First-principles data

| Compound | Symmetry | System | Theory | Remark | Result |
|---|---|---|---|---|---|
| vacancy-compensated Sr-doped Pca2₁ Hf0.5Zr0.5O2, Sr on 6.25% of cation sites and vacancies on 3.12% of O sites | - | stress-free, one quasi-random Hf15Zr15Sr2O62 cell, uniform polarization reversal with the polar and spacer layers swapping roles | r2SCAN+rVV10 | - | average displacement of the anions with respect to the cations 0.471 Å; effective charge of an anion over its travel -1.98 e |
| one N atom replacing one O atom in amorphous In-Ga-Zn oxide (In:Ga:Zn atomic ratio 4:1:1) | - | at an O site originally bonded to Ga at 2.00 Å, Zn at 2.07 Å, In at 2.27 Å, In at 2.30 Å | HISS | a learned potential made the glass; not checked against measurements, and a related check on crystals missed; a single hole may be bound too weakly; one site in one model; includes a lasting rearrangement of the glass | correlation energy U -0.52 eV |
| monoclinic HfO2 | P21/c | Ti on Hf's site next to interstitial O, charge 0, on the O site with 3 Hf at 2.04 to 2.14 Å, atom: O with 1 O at 1.49 Å and 2 Hf at 2.16 to 2.17 Å, part of the defect | r²SCAN | - | ground-state Bader charge of O -0.70 e |
| amorphous Ga-Zn-O with Ga:Zn = 1:2 | - | Ga atom (neighbours O at 1.79, 1.82 and 1.86 Å; nearest metal Zn at 3.16 Å; 1.85 Å from the defect) with the most spin in its sphere at an O vacancy (charge +1; the missing O was bonded to 1 Ga and 2 Zn; nearest metals Ga at 1.9 Å, Zn at 2.2 Å, Zn at 2.3 Å, Zn at 3.3 Å and Zn at 3.4 Å) | HSE06 on r2SCAN geometries | a learned potential made the glass; this form is never the stable one in HSE06 | s-projected atomic spin population (PAW sphere) 0.075 electrons; on-site p spin magnetisation within the PAW radius 0.095 electrons; net spin of d character in the atom's projector augmented-wave sphere 0.010 electrons |